DFT (r2SCAN) predicts that interstitial Cu in amorphous Ge2As3Se5 (charge +1, mean over cells) (remark: not checked against measurements; a learned potential made the glass; the guest binds to a flaw of the glass in some cells) has an Em (10 Å, from lowest-energy site) of 0.93 eV. HISS gives Ir on Ga's site in wurtzite GaN (P63mc) (net spin 0 μB at charge +2 and 1 μB at charge +1) (remark: such values missed their lab check) a vertical emission energy for radiative capture of an electron by the defect in charge state +2 of 1.77 eV, a vertical excitation energy from the defect level to the CBM, initial charge state +1 of 3.19 eV, a classical (Franck-Condon) emission energy for radiative hole capture at charge +1 of 0.87 eV and a vertical photoionization energy for hole emission from charge state +2 of 2.29 eV. harmonic transition-state theory on RPBE//rev-vdW-DF2 gives the loss of one H atom from adsorbed CH3CC to the Co(0001) surface, leaving CH2CC* and H* a log10(k1/s⁻¹), forward step, T = 200 °C of 4.2, a log10(k1/s⁻¹), forward step, T = 300 °C of 5.7, a log10(k1/s⁻¹), forward step, T = 400 °C of 6.8 and a 300 °C reverse rate constant per site at unit coverages, log10(k/s⁻¹) of 8.8. r²SCAN molecular dynamics predicts that one impact of a neutral 42 eV Ar atom on C(0001) (graphite) (incident along the normal, aimed at a point 0.1 Å from the middle of the widest gap between the top atoms, on a line that passes 1.32 Å from C at the top and 1.36 Å from C at the top, slab at 0 K, at the moment of the greatest force on the projectile) (remark: the total energy wasn't well conserved; one trajectory, not a mean) has a projectile kinetic energy of 16.68 eV.